According to PET-OMat-S (machine-learned potential), Sc3Au2In (P4/mmm) has a lowest zone-center optical phonon frequency (negative if imaginary) of 47.39 cm⁻¹.
At the PBEsol level, Nb5Pd2 (I4/mmm) shows a volume per atom of 17 A^3/atom.